Calculated properties

- cubic tungsten mononitride [Pm-3m], Ag hopping between interstitial positions: r2SCAN QTAIM charge of Ag in the ground-state configuration 0.39 e, magnetic moment of the silver atom in the minimum-energy configuration 0.0 μB, relaxation volume in the lowest-energy state 12.1 Å³, minimum Ag-N distance in the ground state 2.15 Å
- TaN [P-6m2], Ag migration by the vacancy mechanism, on Ta's site, paired with a vacancy of Ta: r2SCAN Bader charge on Ag at the saddle point 0.22 e, μ(Ag) at the transition state 0.0 μB, relaxation volume ΔV_rel at the transition state -1.8 Å³, d_min(Ag-N) at the TS 2.17 Å, d_min(Ag-Ta) at the TS 2.50 Å
- Ag single atom on suspended monolayer h-BN with a single V_N defect, deposited from above, final relaxed position: r2SCAN+rVV10 Bader charge of Ag -0.13 e, m_Hirshfeld(Ag) 0.00 μB, total magnetization 0 μB, d_min(Ag–B) 2.13 Å
- hexagonal cadmium sulphide [P63mc], substitutional Ag solute on the Cd site at the (0001) deformation fault (I2), defect charge of -1: r2SCAN QTAIM charge of Ag in the site adjacent to the fault plane 0.42 e, nearest-neighbor distance of Ag on the site nearest the fault plane 2.551 Å, Q_Bader(Ag), far from the fault 0.42 e, Ag nearest-neighbour distance far from the fault plane 2.549 Å